transition-state theory on PBE0-D3(BJ) run on gas-phase reaction Sn(NMe2)4 → SnH(NMe2)3 + MeN=CH2 (remark: not checked against measurements) finished: common logarithm of the unimolecular rate coefficient in the high-pressure limit (s⁻¹), 200 °C = -11.1, common logarithm of the unimolecular rate coefficient in the high-pressure limit (s⁻¹), 300 °C = -6.7, common logarithm of the unimolecular rate coefficient in the high-pressure limit (s⁻¹), 400 °C = -3.6
harmonic transition-state theory on r2SCAN+rVV10//rev-vdW-DF2 run on splitting of adsorbed SiCl2I2 into adsorbed SiClI2 and one chlorine adatom on the silicon-terminated (210) face of TiSi (axis lengths b < c < a) (remark: the same calculation in rev-vdW-DF2 missed its lab check on barriers; an adsorbate has partly split; it probably has a faster way to split; no saddle was found on the path) finished: lg(k_fwd/s⁻¹) at 200 °C = 10.7, lg(k_fwd/s⁻¹) at 300 °C = 11.3, lg(k_fwd/s⁻¹) at 400 °C = 11.7
ωB97M-V/C-PCM//B3LYP-D4 run on aqueous oxidation of the Si-H bond of Si(NH2)3-H (a cluster model of hydrogen-rich nitride or polysilazane) by HO2⁻, 3 additional explicit water molecules, 1 M etchant, stepwise oxidation (remark: this method missed its lab check) finished: free energy of the pre-reaction complex with respect to the isolated reactants at 25 °C = 26.8 kJ mol⁻¹, Gibbs energy of activation Δ‡G for TS1 measured from the isolated reactants (formation of the Si-O bond, 25 °C) = 40.1 kJ mol⁻¹, Gibbs free energy of the intermediate (adduct) relative to the separated reactants at 25 °C = 22.3 kJ mol⁻¹, free energy of the product complex with respect to the isolated reactants at 25 °C = -430.3 kJ mol⁻¹
PBEsol + Boltzmann transport with a constant mean free path run on Pt2CuAl (P4/mmm, #123), r2SCAN-optimized geometry (remark: not checked against measurements) finished: orbital magnetoresistance with the field perpendicular to the current (three-axis average, field × mean free path = 100 T nm) = 1.7 %, orbital magnetoresistance with the field perpendicular to the current (three-axis average, field × mean free path = 1000 T nm) = 58 %, longitudinal orbital magnetoresistance Δρ/ρ at Bℓ = 100 T nm, averaged over three axes = 0.80 %, longitudinal orbital magnetoresistance Δρ/ρ at Bℓ = 1000 T nm, averaged over three axes = 21 %
r2SCAN with semicore states run on amorphous oxide with a metal composition of In:Ga:Zn = 5:1:3, Ga atom (bonded to 4 O at 1.77 to 1.88 Å), defect-free, melt-quenched sample 2 (remark: such values missed their lab check; a learned potential made the glass; the sign means little, as η is near 1) finished: ⁷¹Ga quadrupolar coupling constant C_Q = -18.8 MHz
r2SCAN+rVV10 run on ferroelectric orthorhombic (Pca2_1) ZrO2(111) sandwiched between short-circuited Si-terminated NiSi2(111) electrodes, 6 cation planes thick, fluorite-type NiSi2 strained to fit the film, abrupt single-domain model, polarization counted from cubic fluorite, at the interface that the polarization points away from (remark: not checked against measurements; the electrode is strained by up to 5.6%; the film reconstructed here) finished: 2D density of O(film)···Si(electrode) close contacts = 6.6 per nm², shortest distance from a film oxygen atom to an electrode silicon atom = 1.69 Å, average O(film)–Si(electrode) bond length = 1.73 Å, 2D density of Zr(film)···Si(electrode) close contacts = 19.7 per nm², shortest distance from a film zirconium atom to an electrode silicon atom = 3.14 Å, average Zr(film)–Si(electrode) bond length = 3.29 Å
LAK on r2SCAN geometries run on amorphous In-Ga-Zn oxide (In:Ga:Zn = 1:3:6), metal with a share of the trapped electrons at interstitial H (charge -1; with two electrons trapped on metals) (remark: such values missed their lab check, which had only other elements; a learned potential made the glass; some sites may ionize in a larger cell; some sites include a lasting rearrangement of the glass; most sites are probably less stable than at charge +1) finished: average magnitude of C_Q = e²qQ/h for ¹¹⁵In over 11 sites where the species is In = 279 MHz, minimum magnitude of the ¹¹⁵In quadrupolar coupling constant C_Q over 11 In sites = 78 MHz, ¹¹⁵In C_Q magnitude (max. of 11 In sites) = 441 MHz, variability (1 SD) in the magnitude of the ¹¹⁵In QCC (C_Q) across 11 In-occupied sites = 111 MHz
HSE06 ΔSCF on r2SCAN geometries run on amorphous In2O3, In atom (with a share of the trapped electrons; neighbours O at 2.16, 2.19, 2.24, 2.28 and 2.36 Å; nearest metal In at 3.07 Å; 1.8 Å from the defect) at an O vacancy (charge 0; the missing O was bonded to 4 In; nearest metals In at 1.6 Å, In at 1.8 Å, In at 2.4 Å, In at 2.5 Å and In at 3.7 Å) (remark: not checked against measurements; a learned potential made the glass) finished: In 3d core-level shift (CLS) from the mean In binding energy in the pristine film = -0.33 eV
rev-vdW-DF2//r2SCAN+rVV10 run on amorphous HfO2 with 6.7 OH/nm², reaction O-H* + HfCp2Me2 → O-Hf(C5H5)2Me* + CH4 (HfCp2Me2 = bis(cyclopentadienyl)dimethylhafnium) at a full inhibitor layer of acetylacetone (enol) (bound by Hacac + OH* → C5H7O2* + H2O; 3.3 per nm²), lateral cell area: 1.19 nm² (remark: not checked against measurements; a spectator ligand has slipped on or left its metal; a surface atom is drawn up, over an unknown barrier; one patch of a glass that a learned potential made) finished: ΔE, separated reactants → adsorbed products = 0.10 eV
DFT-r2SCAN run on Si, H(i)-O(i) pair, charge -1, Cs symmetry, local vibrational mode: the highest of 5, mainly a stretch of Si-H finished: fraction of the mode's kinetic energy localized on the defect's H atom = 0.98, fraction of the mode's kinetic energy on a Si atom 1.63 Å from the defect's H atom = 0.02, vibration angle of the defect's H atom from a ⟨111⟩ direction = 0 deg
r2SCAN+rVV10 run on H2S adsorbed on the hydroxylated (0001) surface of α-Al2O3, with 15.3 bridging OH groups per nm², adsorbed as the whole molecule, 0.73 per square nanometre finished: net Bader charge of the adsorbate = -0.03 e, VL shift upon adsorption = 0.43 eV
DFT-r2SCAN run on zinc blende Ge0.5Si0.5 (F-43m, #216), S(Ge), ordered configuration, +1 charge state, spin moment 1 μB (remark: rough, as its electronic state depends on the k-points; its structure depends on the supercell's size) finished: sulfur–silicon distance for the 2 closest silicon neighbors = 2.34 Å, spring constant along the S–Si axis for each of the 2 nearest Si atoms = 2.9 eV/Å², S–Si distance (3rd nearest Si atom) = 2.34 Å, S–Si bond-stretching force constant k (3rd closest Si atom) = 3.1 eV/Å², distance between S and its 4th closest Si neighbour = 2.93 Å, k_stretch(S–Si) for the 4th nearest Si = 0.5 eV/Å²
one-shot HSE06 on r2SCAN+rVV10 orbitals and geometries run on a free-standing (001) film of 6 cation layers cut from polar orthorhombic (Pca21) Hf0.5Zr0.5O2, polar axis c, Hf and Zr in alternate planes, in-plane lattice relaxed, with areas as cut, with 1 × (OH⁻ added on the positive face and H⁺ added on the negative face) per 26 Å² cell (remark: not checked against measurements) finished: surface energy (mean of both faces, relative to the crystal and free H2O at 0 K) = 1.2 J m-2, relative energy ΔE taking the bulk m-phase (P21/c) and isolated H2O at 0 K as zero = 388.4 meV per cation, parent-crystal ΔE vs. bulk monoclinic (P21/c) = 66.7 meV per cation
RPBE-D3//r2SCAN+rVV10 run on RuCp2 adsorbed on bare anatase TiO2(101), adsorbed as the whole molecule, 0.86 per square nanometre (remark: not checked against measurements) finished: binding energy to the surface (negative if bound) = -0.63 eV
RPBE run on Si at the coincidence interface of Ru(0001) with Si-terminated 3C-SiC(111), one solute atom per 0.76 nm², matched at 4:3 surface cells, rotated by 30°, SiC strained by 1.4% and 1.4% (remark: the same calculation in r2SCAN missed its lab check; an idealized interface, with no sites tried inside the SiC; includes a transfer of charge that parted faces wouldn't have) finished: Rice-Wang embrittlement energy per solute atom, signed negative for embrittlers and positive for cohesion enhancers, solute ending up on the SiC fracture surface = -0.18 eV
r2SCAN+rVV10//rev-vdW-DF2 run on SiH4 adsorbed on Si-terminated ZrSi2(021) (axes c < a < b) (remark: the same calculation in rev-vdW-DF2 missed its lab check) finished: ΔE_ads (negative for stable adsorption) = -0.35 eV
dielectric-dependent range-separated hybrid r2SCAN run on Li adatom on a freestanding 2H-MoS2 monolayer (remark: depends on the cell's size; a carrier spreads over the cell; such values missed their lab check) finished: ε(+/0) − Ev = 2.02 eV, donor ionization energy (+/0) = 0.73 eV, (+1/0) charge transition level relative to the vacuum level = -4.64 eV
PBE0-D3(BJ)//ωB97X-D3(BJ) run on EI fragmentation CuCl(NH3) + e⁻ → [NH3]⁺ + CuCl + 2e⁻ (gas phase) (remark: not checked against measurements) finished: reaction threshold energy from thermochemistry at 0 K = 11.80 eV
r2SCAN + harmonic transition-state theory run on Si dangling bond (back-bonded to two Ge and one Si) near the HfO2/SiO2/Si0.75Ge0.25(001) interface with Si0.75Ge0.25 strained to Si, 0.6 Å into the Si0.75Ge0.25 from interface 4, the lower (001) face of Si0.75Ge0.25 against SiO2, total charge 0, reaction: Si-H + HF → Si-F + H2 (remark: one path at one site in one model; the products have a lower arrangement; only H's modes are counted; no tunnelling; not checked against measurements) finished: kr,H/kr,D at 125 °C = 1.8, kr,H/kr,D at 400 °C = 1.8
r2SCAN-D4//ωB97X-D3(BJ) run on gas-phase ion-pair dissociation e⁻ + FeCl(CO)2 → Fe(CO)2⁺ + Cl⁻ + e⁻ (remark: not checked against measurements; a ground state's spin is unsure) finished: reaction threshold energy from thermochemistry at 0 K = 7.44 eV
DFT-HSE06 run on GeAsSe (Pnna, #52), P(i) (remark: a lower state may be missing; this method missed its lab check on levels) finished: zero-phonon line for electron capture in charge state 0 = 1.23 eV, relaxation energy for electron capture in charge state 0 = 0.25 eV, average phonon energy ⟨ħω⟩ for electron trapping at a defect of charge 0 = 18 meV, lower bound on the HR factor for electron capture at charge 0 = 13.7, classical electron capture barrier for charge state 0 = 0.95 eV, luminescence peak if a centre of charge 0 captures an electron radiatively = 0.98 eV
DD-PBE0 run on hydrogen interstitial (H_i) in amorphous In-Zn oxide with In:Zn = 2:1, N = 168 atoms, sample 3 (remark: a learned potential made the glass; not checked against measurements) finished: charge transition level ε(+1/-1) below the CBM using the lowest-energy site of each charge state (-1 state restricted to the hydride) = -1.12 eV, E_CBM − ε(+1/-1), each charge state in its own ground-state site = -0.55 eV
transition-state theory on optB88-vdW//r2SCAN+rVV10 run on clean tungsten (110) surface, reaction Zr(NMe2)4 → Zr(NMe2)3* + NMe2* (Zr(NMe2)4 = tetrakis(dimethylamido)zirconium) at a full inhibitor layer of bis(dimethylamino)dimethylsilane (bound by SiMe2(NMe2)2 → SiC4H12N* + C2H6N*; 1.3 per nm²), 1.48 nm² supercell, gas pressure 10 Pa (remark: not checked against measurements; a product has no bond to the surface, and might desorb; includes a rearrangement of the surface; the inhibitors move aside, over an unknown barrier; with estimated vibrations) finished: log10 of the net rate per site in s⁻¹ at 150 °C, ignoring competing reactions = -19.4, log10 of the net rate per site in s⁻¹ at 250 °C, ignoring competing reactions = -17.0, log10 of the net rate per site in s⁻¹ at 350 °C, ignoring competing reactions = -15.3
HSE06 (partly with r2SCAN force constants) + T-matrix and Boltzmann transport run on GaAs, H(i), [defect] = 1×10²⁰ cm⁻³, q = -1, ignoring scattering from mobile carriers (remark: the same calculation in r2SCAN missed its lab check on dopants that give free carriers; the defect's scattering is probably a little low; from a small supercell, whose images affect the defect strongly) finished: phonon thermal conductivity at 200 K = 35.2 W/(m K), phonon thermal conductivity at 400 K = 20.3 W/(m K), phonon thermal conductivity at 600 K = 14.3 W/(m K)
r2SCAN on r2SCAN+rVV10 geometries run on bare a-InGaZnO4, intact adsorbed MoO2Cl2, adsorbed at a surface density of 0.86 × 10¹⁴ per cm² (remark: one small patch, and a learned potential made the glass; partly dissociated, with a bond stretched by over 18%; at best metastable, as a reacted form is lower) finished: adsorption-induced vacuum level shift ΔE_vac (relative to the surface without adsorbate) = 0.07 eV
DFT-r2SCAN run on c-BN, C(B), charge state -1 (remark: such values missed their lab check, which had only other elements) finished: initial-state B 1s BE shift vs. pristine bulk (one atom, 1.6 Å from defect center) = -1.08 eV, B 1s ΔBE (initial state, defective minus perfect crystal, 2-atom average at 2.2 Å from the defect center) = -0.40 eV, initial-state ΔEB(B 1s) w.r.t. perfect crystal (avg. of 2 atoms at r = 2.6 Å from defect center, lower-valued of 2 site types at this r) = -0.49 eV, initial-state ΔEB(B 1s) w.r.t. perfect crystal (avg. of 2 atoms at r = 2.6 Å from defect center, higher-valued of 2 site types at this r) = -0.29 eV, initial-state B 1s BE shift vs. pristine bulk (one atom, 2.7 Å from defect center) = -0.24 eV, B 1s ΔBE (initial state, defective minus perfect crystal, 3-atom average at 3.1 Å from the defect center) = -1.07 eV
DFT-r2SCAN run on O vacancy in amorphous Ga–Zn–O with a cation ratio Ga:Zn of 1:5, averaged over O sites coordinated by 3 Zn (remark: a learned potential made the glass; not checked against measurements) finished: energy relative to the average O site, charge +2 = -0.50 eV
r2SCAN-D4//ωB97X-D3(BJ) run on gas-phase dissociative ionization e⁻ + SnMe2Cl2 → SnMe2Cl + Cl⁺ + 2 e⁻ (remark: not checked against measurements) finished: reaction threshold energy from thermochemistry at 0 K = 17.02 eV
ωB97M-V//PBE0-D3(BJ) in PySCF run on gas-phase reaction Ga(triaz) → Ga + triaz, triaz: 1,3-diisopropyltriazenido (remark: not checked against measurements; unsure, as CCSD(T) disagrees) finished: bond dissociation enthalpy at 298 K = 339.2 kJ mol⁻¹
DD-RSH-CAM run on CuAu-ordered Ga0.5Al0.5As (P-4m2, #115), Cr(Ga), ordered alloy (remark: may be too deep; less sure for a partly filled d or f shell; this method missed its lab check) finished: acceptor ionization energy (0/-) = 0.62 eV, Ec − ε(0/-) = 1.41 eV
HISS run on SiO2/Si(001) interface (model 3), Si dangling bond (backed by three Si, a centre of the Pb family) with N in place of the Si near the interface, at a depth of 0.9 Å in the Si from interface 1 (remark: one site in one model; not checked against measurements) finished: passivation reaction energy (negative if exothermic) exchanging atoms with N2 molecules and Si (Fermi level at mid-gap of Si) = -1.85 eV
ωB97M-V/C-PCM//B3LYP-D4 run on the aqueous cleavage of the Si-H bond of SiH(SiH3)2-H (a cluster model of silicon) by OH⁻, 2 further explicit waters, etchant at 1 mol/L, associative path (remark: this method missed its lab check; the change with temperature is unreliable; rough, as its top isn't a saddle) finished: log10 of the Eyring rate constant per bond (s⁻¹) at 80 °C and 1 M etchant = 4.1